First-principles data

Formula & Case & Method & Remark & Calculated band gap (at the transition state) [eV] \\
\hline
polar orthorhombic (Pca21) Hf0.5Zr0.5O2 with Er on 6.25% of the cation sites and compensating vacancies on 1.56% of the O sites & (111) film at -2% biaxial strain, one quasi-random Hf15Zr15Er2O63 cell, uniform polarization reversal with oxygen crossing the cation planes, through Pbcm & HSE06 on r2SCAN+rVV10 geometries & 4f levels left out & 4.80 \\